Calculated properties

We ran harmonic transition-state theory on r2SCAN+rVV10//rev-vdW-DF2 on the reaction C2* → 2 C* on Al/Ir-terminated IrAl(110) (remark: the same calculation in rev-vdW-DF2 missed its lab check on barriers; the surface itself rearranges; only an estimate, as no saddle converged) and found that its log10 k_fwd (s⁻¹) at 200 °C is -13.6, its log10 k_fwd (s⁻¹) at 300 °C is -9.0, its log10 k_fwd (s⁻¹) at 400 °C is -5.7 and its log10 of the site-normalized backward rate constant in s⁻¹ at unit coverages, 300 °C is 3.1. When the transition state in the aqueous oxidation of the Ge-Ge bond of Ge(GeH3)2F-GeH3 (a cluster model of germanium) by peracetic acid (3 further explicit waters, etchant at 1 mol/L, one-step oxidation; at this point: 3 Ge-O bonds form, Ge-Ge breaks, O-O breaks and H transfer) is calculated with B3LYP-D4/C-PCM, the d(Ge–Ge) for the bond to the leaving group is 2.575 Å and the abs(ν_imag) is 509 cm^-1. When the etch step XeF2(g) → F (on 2 Mo) + XeF (on 2 Mo) (XeF2 breaking its Xe-F bond) on bare Mo(110) surface (1.12 nm² cell) is calculated with RPBE//r2SCAN+rVV10 (remark: not checked against measurements), the product energy with respect to the separated reactants is -2.77 eV. When the etch step (*O)2SiF2 + HF(g) → (*O)SiF3 + *OH (HF breaking the Si-O back bond; once the site has reacted with 1 HF) on amorphous SiO₂ with a surface OH concentration of 4.1 × 10¹⁴ cm⁻² (at a site where one Si atom starts bonded to F at 1.57, F at 1.57, O at 1.61, O at 1.61 Å, 1.45 nm² cell) is calculated with r2SCAN+rVV10 (remark: this method missed its lab check on barriers; one patch of a glass that a learned potential made; one site of one small amorphous model; the surface is metastable, as it has a lower form), the reaction barrier with respect to the adsorbed reactant is 1.46 eV, the apparent activation barrier relative to the separated reactants is 0.70 eV and the reverse activation energy is 1.30 eV. When the (C_O + Ta_Hf) complex in monoclinic HfO₂ (charge +2, at a 3-fold site of O, C1 symmetry, local vibrational mode: the only one, mainly a stretch of O-C) is calculated with RPBE at r2SCAN's lattice (remark: its lab check passed, but had no case like this), the harmonic vibrational frequency is 915 cm^-1. We ran transition-state theory with Eckart tunneling on ωB97M-V//ωB97X-D3(BJ) on the gas-phase silylation RhCp(CO)2 + SiH4 → Rh(SiH3)(CO)2 + CpH (remark: not checked against measurements; a lower saddle may exist) and found that its log10 of the per-collision reaction probability at 100 °C in the high-pressure limit is -23.4, its log10 of the per-collision reaction probability at 200 °C in the high-pressure limit is -19.4, its log10 of the per-collision reaction probability at 300 °C in the high-pressure limit is -16.7 and its log10 of the per-collision reaction probability at 400 °C in the high-pressure limit is -14.8. We ran r2SCAN+SOC + Boltzmann transport with a constant mean free path on FeSi-type PtGa (r2SCAN structure) (remark: not checked against measurements) and found that its transverse orbital magnetoresistance ratio averaged over three axes for field times mean free path of 100 T nm is 2.2 %, its transverse orbital magnetoresistance ratio averaged over three axes for field times mean free path of 1000 T nm is 80 %, its orbital Δρ/ρ (B ∥ I, three-axis average, Bℓ = 100 T nm) is 0.45 % and its orbital Δρ/ρ (B ∥ I, three-axis average, Bℓ = 1000 T nm) is 6.8 %. When layered hexagonal (held flat) ZnO with Mg on 66.7% of the cation sites (stress-free, one quasi-random Mg32Zn16O48 cell) is calculated with HSE06 on r2SCAN+rVV10 geometries (remark: not checked against measurements), the valence-band maximum relative to that of the wurtzite phase, aligned at the anions is 0.61 eV and the CBM offset from the wurtzite phase with alignment at the anions is 0.22 eV. We ran CCSD(T)//PBE0-D3(BJ) on the gas-phase reaction SiF4(PMe3) → SiF4 + PMe3 (remark: not checked against measurements) and found that its bond-breaking enthalpy at 298 K is 5.0 kJ/mol. We ran ωB97M-V//ωB97X-D3(BJ) on WF₄(NCO)⁻ formation by electron attachment to gas-phase WF₅(NCO) with loss of a neutral fluorine atom (remark: not checked against measurements) and found that its thermochemical reaction threshold ΔE(0 K) is 2.02 eV. When a 4-layer stack of InSe in AbbA CaaC AbbA BaaB stacking (sites lettered from the bottom, anions in capitals) is calculated with HSE06 on r2SCAN+rVV10 geometries (remark: not checked against measurements), the vacuum-aligned VBM (upper-side vacuum as zero, at 0.11 of the Γ-to-K path) is -5.933 eV, the wavefunction weight on layer 1 from the bottom at the valence band edge E_v is 15 %, the wavefunction weight on layer 2 from the bottom at the valence band edge E_v is 38 %, the wavefunction weight on layer 3 from the bottom at the valence band edge E_v is 34 %, the wavefunction weight on layer 4 from the bottom at the valence band edge E_v is 13 % and the CBM energy at the Γ point referenced to the top-surface vacuum level is -4.419 eV. When 2D GeSe (monolayer, SnS prototype) (at +2% strain along the armchair axis with the other axis held, in a form with no polar shift, on the polar form's lattice) is calculated with HSE06 on r2SCAN+rVV10 geometries (remark: not checked against measurements), the total energy minus that of the polar form is 625.65 meV per 4-atom cell. When a free-standing (010) film of 6 cation layers cut from polar orthorhombic (Pca21) ZrO2 (polar axis c, with 2 HCl taken up on each face per 27 Å² cell) is calculated with r2SCAN+rVV10 (remark: not checked against measurements; sensitive to the arrangement of H; the k-mesh can miss a band edge), the electron affinity E_vac − E_C (bulk E_C, avg. of both faces) is 4.35 eV. When an additional tin atom in the amorphous Ta₅₀C₂₅N₂₅ matrix (relaxed from the largest voids, mean over sites) is calculated with PBEsol on r2SCAN geometries (remark: not checked against measurements; a learned potential made the glass; the glass settled further at some sites), the incorporation energy with respect to bulk Sn is 1.72 eV. We ran dielectric-dependent range-separated hybrid r2SCAN on Ag on Pd's site beside a vacancy of Se in free-standing monolayer PdSe2 (pentagonal) and found that its charge state with the lowest formation energy at midgap E_F is 0.00 e, its q_max (stable charge states) is 1 e and its q_min (stable charge states) is -1 e. We ran r2SCAN+rVV10 on a freestanding (100)-oriented rutile TiO₂ (P42/mnm) film 6 cation layers thick (2×2 cell, with 3 × (O replaced by NH) on each face per 54 Å² cell) (remark: not checked against measurements) and found that its surface energy σ (mean of both faces, relative to the crystal and free NH3 and H2O at 0 K) is 2.1 J m-2 and its E_sub per O replaced by NH (referenced to the clean slab, NH₃ consumed, H₂O formed, negative if favored) is 1.084 eV. When a Ga atom (with a share of the trapped electrons; neighbours O at 1.84, 1.91 and 1.92 Å; nearest metal In at 2.62 Å; 1.52 Å from the defect) at an O vacancy (charge 0; the missing O was bonded to 2 In and 1 Ga; nearest metals Ga at 1.5 Å, In at 1.7 Å, In at 2.7 Å, Ga at 3.1 Å and Ga at 3.2 Å) in amorphous In-Ga-O with In:Ga = 1:1 is calculated with HSE06 ΔSCF on r2SCAN geometries (remark: not checked against measurements; a learned potential made the glass), the ΔE_B(Ga 2p) with respect to the pristine-film Ga average is -0.24 eV. When Mo_6/GaN(101̄0) (clean surface) (unreacted with the surface) is calculated with r2SCAN+rVV10 (remark: this method missed its lab check; a larger cell may hold a lower, longer shape; the flat form isn't level), the energy of the heaped or upright form less the flat-lying form is 0.72 eV. We ran transition-state theory on rev-vdW-DF2//r2SCAN+rVV10 on the reaction O-[C3H9Si]* + MoCl5 → O-MoCl4* + [C3H9Si]Cl at a full inhibitor layer of (dimethylamino)trimethylsilane (bound by SiMe3(NMe2) + H* → SiC3H9* + C2H7N; 2.7 per nm²), less one molecule per cell, on amorphous Al2O3 with 7.2 OH per nm² (1.11 nm² cell, gas at 10 Pa) (remark: not checked against measurements; one patch of a glass that a learned potential made; the slab has a lower form; with estimated vibrations) and found that its log10 k_fwd (k_fwd in s⁻¹, adsorbed reactant) at 400 °C is 1.6. When the reaction SiHCl3(g) → SiHCl2* + Cl* (dissociative adsorption) at the two atoms of one dimer (bare Si and bare Si) on Si₀.₂₅Ge₀.₇₅(001)-(2×1) with H background coverage around the reaction site, fully strained to Si (−3.0%) (2.36 nm² cell) is calculated with r2SCAN+rVV10 (remark: not checked against measurements; one random arrangement of the alloy), the energy of adsorption before reaction, with negative values for bound states is -0.40 eV and the E_rxn (product vs. separated reactants) is -2.42 eV. We ran r2SCAN on r2SCAN+rVV10 geometries on a C atom (in C4H12N2Sn; bonded to 3 H and N; one of 4 alike) of reacted Sn(NMe2)4 (split into C4H12N2Sn (on W) and 2 × C2H6N (on W)) on bare W(110) (coverage 0.88 per nm²) (remark: other products may be lower; the hole is probably overscreened in this small cell; a charge-transfer final state, so the main line may lie higher) and found that its q_Bader(C) with the core hole (hole charge included) is -0.74 e and its increase in the adsorbate's Bader electron population with the core hole (an overestimate of the charge transfer) is 0.75. We ran r²SCAN on an In atom (neighbours O at 2.09, 2.14, 2.20, 2.28 and 2.31 Å; H at 1.83 Å; nearest metal Zn at 3.00 Å; 1.83 Å from the defect) at an O vacancy holding one H (charge -1; as H on metal; the missing O was bonded to 3 In and 1 Zn; nearest metals Zn at 1.7 Å, In at 2.0 Å, In at 2.3 Å, In at 2.3 Å and Zn at 3.0 Å) in a-InGaZnO₄ (remark: not checked against measurements; a learned potential made the glass; it may ionize in a larger cell; metals trap two of the electrons, and in HSE06 such forms are almost never as stable as charge +1; without the cell's charged background, about 0.2 eV higher per unit of positive charge; with the core hole its sign may differ) and found that its initial-state ΔBE(In 1s) vs. the In mean in the defect-free film is -0.14 eV and its defect-induced initial-state shift in the In 1s binding energy of the same atom is -0.10 eV. When a Zn atom (bonded to 5 O; 3.75 Å from the defect) at an O vacancy (charge +2; the missing O was bonded to 3 In; nearest metals In at 2.3 Å, In at 2.6 Å, In at 2.6 Å, Zn at 2.9 Å and In at 2.9 Å) in non-crystalline In–Ga–Zn oxide with [In]:[Ga]:[Zn] = 5:1:3 is calculated with r²SCAN (remark: not checked against measurements; a learned potential made the glass; without the cell's charged background, about 0.2 eV higher per unit of positive charge; with the core hole its sign may differ), the initial-state ΔBE(Zn 1s) vs. the Zn mean in the defect-free film is 0.18 eV and the defect-induced initial-state shift in the Zn 1s binding energy of the same atom is 0.20 eV. When enol acetylacetone adsorbed on clean Ti(0001) (coverage 0.84 per nm², intact) is calculated with rev-vdW-DF2 (remark: the same calculation in r2SCAN+rVV10 missed its lab check; the program warned about an electronic state; at best metastable, as a reacted form is lower in r2SCAN+rVV10), the adsorption energy, defined as E(adsorbate/surface) − E(surface) − E(free adsorbate) is -4.38 eV. We ran r2SCAN ΔSCF on HSE06 geometries on an O atom (bonded to 2 Si at 1.62 to 1.68 Å with an angle of 118°; 3.7 Å from the defect's centre; 0.5 Å into the Si from the interface) at a Si dangling bond (backed by three Si, a centre of the Pb family) with added F (charge 0; 0.5 Å into the Si from the interface) in a stack of SiO2 on Si(001) (model 3) (remark: atoms' shifts narrowly missed their lab check; one small model of the interface) and found that its O 1s core-level shift relative to the same atom in the defect-free structure is -0.04 eV. We ran HISS on an As dangling bond (backed by one Al, one Ga and one In) near the interface of Al2O3 on As-terminated In0.5Ga0.5As(001) (1.0 Å into the In0.5Ga0.5As from interface 2, the lower As-terminated (001) face of In0.5Ga0.5As against Al2O3, total charge 0, reaction: As-H + H2O → As-OH + H2) (remark: one path at one site in one model; an end point may not be fully relaxed; more than one step, with one saddle converged; not checked against measurements) and found that its transition-state energy E_TS referenced to the isolated neutral passivated dangling bond and H₂O(g) is 1.23 eV. When an N dangling bond (backed by three Ga) near the interface of SiO₂ on the polar faces of GaN (0.9 Å into the GaN from interface 2, the N face, (000-1), of GaN against SiO2, total charge +1, reaction: N-H + H on an anion → bare N + H2) is calculated with HISS (remark: one path at one site in one model; more than one step, with one saddle converged; the reactants have a lower arrangement; a lower spin state wasn't relaxed; not checked against measurements), the forward reaction barrier is 5.91 eV. We ran scalar-relativistic ωB97M-V on an isolated neutral Mo–Lu atom pair (lowest electronic state found, classical scattering by the repulsive part of the potential, by centre-of-mass energy) (remark: not checked against measurements) and found that its transport cross-section σ_tr at E = 100 eV is 4.71 Å², its transport cross-section σ_tr at E = 300 eV is 3.14 Å², its transport cross-section σ_tr at E = 1000 eV is 1.85 Å² and its transport cross-section σ_tr at E = 3000 eV is 1.04 Å². When the (314̄4) twinning boundary in Hf (hcp) is calculated with PBEsol + Landauer transport (remark: the same calculation in r2SCAN missed its lab check), the area-normalized resistance is 2.27 fΩ m², the mean probability of electron backscattering at the interface is 55.1 % and the area-normalised Landauer conductance, G/A is 0.2423 ×10¹⁵ S/m². When Sn on Si's site next to interstitial N in diamond cubic Si (Fd-3m) (charge 0, Cs symmetry) is calculated with r²SCAN, the mean bond length d_N–Si from the defect N to its 3 nearest Si atoms (64-atom host supercell, 1×1×1 k-mesh) is 1.743 Å and the total spin magnetic moment is 1 μ_B. When Bᵢ in molybdenite (MoS₂) (P6₃/mmc, #194) (in the growth that favours it most, with chemical potentials relative to the elements of -0.2 eV for B) is calculated with r2SCAN+rVV10 with HSE06 band edges (remark: a lower state may be missing; not checked against measurements), the defect formation energy with E_F halfway between the VBM and CBM is 3.60 eV. We ran PBEsol + a wind-force scattering model on the hop of a single Re impurity into an adjacent Cu vacancy in Cu (Fm3̄m, #225) (2.53 Å jump with fractional vector 0, 0.5, 0.5) (remark: the same calculation in r2SCAN missed its lab check; not relaxed in its magnetic state) and found that its electron-wind coefficient K = Z*_wind ρ for current along the jump (negative for a push along the electron flow) is -1065 uOhm cm.